Computed values

At the HSE06 level, La₂MgSn₂ [P4/mbm] shows a calculated band gap of 0.00 eV.
At the r²SCAN shifted to the HSE06 gap level, SrCd₃Ti₄O₁₂ [Im3̄] shows a refractive index at long wavelengths of 2.35, an electronic permittivity of 5.50, a refractive index at 589 nm of 2.46, a Abbe number of 16, an onset of direct absorption at 1 per μm of 3.70 eV and a calculated onset above band gap of 0.10 eV.
At the r2SCAN level, LiPuRuRh [F-43m] shows a colour CIELAB (L*) of 81, a colour CIELAB (a*) of -1, a colour CIELAB (b*) of 1 and a colour CIELAB (C*) of 2.
At the r2SCAN level, MgPd₇As₂ [I4/mmm] shows a mean Bader charge (Mg) of 1.62 e, a mean Bader charge (Pd) of -0.28 e and a mean Bader charge (As) of 0.17 e.